r2SCAN meta-GGA gives an O atom (bonded to 1 In and 2 Ga; 3.76 Å from the defect) at interstitial H (charge +1; as a hydroxyl; nearest metals In at 2.5 Å, In at 2.5 Å, Zn at 2.6 Å, In at 2.7 Å and In at 2.7 Å) in amorphous InGaZnO₄ with a low mass density of 4.75 g cm⁻³ (remark: such values missed their lab check; a learned potential made the glass) a C_Q(¹⁷O) of 5.34 MHz and an electric-field-gradient (EFG) asymmetry η of 0.36.